DD-r2SCANH gives Cd2Zn2S3Se in R3m a computed minimum vertical band gap of 2.674 eV.

HSE06 predicts that AgCd2InS4 in I-42m has a computed VBM–CBM gap of 1.76 eV.

PBEsol predicts that Sc2AsPSe6Te2 in P1 (remark: without LO-TO splitting) has a top zone-centre optical mode of 402 cm-1.

mBJ gives K2H6GeO6 in R-3 a computed minimum vertical band gap of 7.018 eV.

HSE06+D3 predicts that Sc2CF2 in R-3m (+2.25% biaxial strain in the (0001) plane, other dimensions held) (remark: without LO-TO splitting) has a top zone-centre optical mode of 667 cm-1.

r2SCAN predicts that SrNiSeO6 in P312 has a m_e* of 2.29 m_0.

PBEsol+DMFT gives CaCo3B2 in P6/mmm a max. long-lived d moment (PM state) of 0.139 μB, a largest instantaneous d-shell moment m_inst of 1.371 μB and a mass enhancement m*/m of 1.347.

HSE06 predicts that HfTiPt2W2 in Imm2 has a D(E) averaged from about 0.2 eV below to about 0.2 eV above E_F of 0.595 states/eV per atom, an isotropic shear modulus μ (Hill approximation) of 83.34 GPa, a Young's modulus E in the Hill approximation of 222.7 GPa, a Hill-averaged Poisson ratio of 0.336, a longitudinal acoustic velocity (polycrystalline average) of 4.602 km s⁻¹ and a transverse sound velocity v_t of the polycrystalline aggregate of 2.287 km s⁻¹.

PBEsol predicts that BeCdZnTe2Se in C2 has a bulk elastic modulus of 54 GPa.

LDA gives BaZnOTe in P63mc a m_e* of 0.17 m_0.

PBEsol predicts that CaScPt2Ga2 in P-3m1 has a computed VBM–CBM gap of 0.00 eV.

HSE06+BSE gives Ba2MgO2Cl2 in C2/m a real part of the complex refractive index at 589 nm with excitonic effects of 1.988.

PBEsol gives GdBr2I in Cmcm a mass density of 5.824 g/cm³, a ⟨d_NN⟩ of 2.964 Å, a lattice parameter along the a axis of 4.025 Å, a b of 13.91 Å, a cell length c of 9.045 Å and a mean distance d_avg of the 9 nearest atoms from the Gd site of 3.117 Å.

HSE06 predicts that ZnNiO2 in Pmmm (remark: doubtful) has a hole effective mass (harmonic mean over directions) of 0.837 m_0.

PET-OMAD-S (machine-learned potential) predicts that BSi2As in I-42d has a cell volume per atom of 16.1 Å³/atom.

LDA predicts that BaCu2 in P6/mmm has a D(E) averaged from about 0.2 eV below to about 0.2 eV above E_F of 0.431 states/eV per atom, a mean Fermi velocity ⟨v_F⟩ of 5.554 10⁵ m/s, an isotropic shear modulus μ (Hill approximation) of 24.54 GPa, a Young's modulus E in the Hill approximation of 63.79 GPa, an elastic tensor component C11 of 89.66 GPa and an elastic tensor component C12 of 41.59 GPa.

r2SCAN predicts that Sc3Co2Ni in P4/mmm has a net magnetic moment μ of 0.14 μB/atom.

HSE06 predicts that Mo2Ru4CuAl in R-3m has an E_f of -0.26 eV/atom.

mBEEF predicts that InGaB2P4 in Amm2 has an E_f of -0.08 eV/atom.

PBEsol gives Ca5B3O9F in Cm (-1.5% uniaxial strain along [010]) (remark: without LO-TO splitting) a top zone-centre optical mode of 1332 cm-1.

PBEsol predicts that CaNbO3 in R3c has a cell volume per atom of 12.3 Å³/atom.

PBEsol+SOC predicts that MnPbSeTe in Pmn21 (remark: not the ground state) has a net magnetic moment μ of 1.24 μB/atom.

PBEsol gives LiGaC in F-43m (remark: without LO-TO splitting) a top zone-centre optical mode of 542 cm-1.

revTPSS predicts that TlGaTe2 in P3m1 (remark: doubtful: it includes the strain energy of another functional's geometry) has an E_f of -0.13 eV/atom.